Computed values

| crystal | theory | remark | activation barrier from the adsorbed reactant [eV] |
|---|---|---|---|
| surface reaction C2H5_ads → C2H4_ads + H_ads on single-crystal Mo(110) | optB88-vdW//rev-vdW-DF2 | the same calculation in rev-vdW-DF2 missed its lab check | 0.34 |